Computed values

[DFT (PBE)] ZrTiSi2 [Pmn21], (010) surface, 6.7 Å film: density of states within about 0.2 eV of the Fermi level = 0.561 states/eV per atom
[DFT (PBEsol)] AuGaAl [No. 99], (110) slab, 6.5 Å thick layer: density of states within about 0.2 eV of the Fermi level = 0.373 states/eV per atom
[WC] ZrNbP [No. 62], (001) slab, 16.5 Å thick layer: density of states within about 0.2 eV of the Fermi level = 0.511 states/eV per atom
[WC] YInN2 [P4/mmm], (110) surface, 9.5 Å film (remark: doubtful): density of states within about 0.2 eV of the Fermi level = 0.054 states/eV per atom
[DFT-LDA] α-tin monoxide [No. 129]: density of states within about 0.2 eV of the Fermi level = 0.059 states/eV per atom
[DFT-LDA] millerite (nickel(II) sulfide) [No. 160], (112̄0) slab, 4.7 Å thick layer: density of states within about 0.2 eV of the Fermi level = 0.716 states/eV per atom
[DFT-LDA] VNbS₄ [No. 65]: density of states within about 0.2 eV of the Fermi level = 0.655 states/eV per atom
[DFT (PBE)] Ta₅WC₆ [No. 65], (010) slab, 13.4 Å thick layer: density of states within about 0.2 eV of the Fermi level = 0.391 states/eV per atom
[DFT-LDA] lanthanum monoselenide, (110)-cut slab, ~8 Å thick: density of states within about 0.2 eV of the Fermi level = 0.657 states/eV per atom
[DFT (PBEsol)] HfRu, (110)-cut slab, ~9 Å thick: density of states within about 0.2 eV of the Fermi level = 0.585 states/eV per atom
[DFT (PBEsol)] PdAg₂ [No. 12], (100) slab, 4.2 Å thick layer: density of states within about 0.2 eV of the Fermi level = 0.496 states/eV per atom
[DFT (PBE)] LiRhAl2 [Fm-3m]: density of states within about 0.2 eV of the Fermi level = 0.370 states/eV per atom, mean Fermi velocity = 8.178 10⁵ m/s